Calculations on Pt2In3 (P-3m1) with r2SCAN yield a ρ_calc of 12.13 g/cm^3, an energy relative to the most stable decomposition products of 14 meV per atom, a cohesive energy (E_coh) of 4.31 eV/atom and a DOS(EF) of 0.20 per eV per atom.
Calculations on Mg₂NPb (P6₃/mmc) with r2SCAN yield a ρ_calc of 6.37 g/cm^3, an energy relative to the most stable decomposition products of 52 meV per atom, a cohesive energy (E_coh) of 3.31 eV/atom and a DOS(EF) of 0.31 per eV per atom.
Calculations on N₆Zn (P2₁/c) with r²SCAN+rVV10 yield a ρ_calc of 2.66 g/cm^3, an energy relative to the most stable decomposition products of 405 meV per atom and a cohesive energy (E_coh) of 4.00 eV/atom.
Calculations on Ga3AlP4 (I-42m) with r²SCAN+rVV10 yield a ρ_calc of 3.70 g/cm^3, an energy relative to the most stable decomposition products of 3 meV per atom and a cohesive energy (E_coh) of 3.94 eV/atom.